Q: What does MS1 give for Ta3Nb2Te4 (#8) (remark: doubtful: it includes the strain energy of another functional's geometry)?
A: The formation energy per atom is -0.26 eV/atom.

Q: What does DFT-r2SCAN give for Ru3CoRh2Al6 (#65)?
A: The formation energy per atom is -0.85 eV/atom.

Q: What does DFT-HSE06 give for Zr4NbC4 (#87) (remark: doubtful: it includes the strain energy of another functional's geometry)?
A: The formation energy per atom is -0.88 eV/atom.

Q: What does rMS-RPBEl give for MgZrAg (#129) (remark: doubtful: it includes the strain energy of another functional's geometry)?
A: The formation energy per atom is -0.18 eV/atom.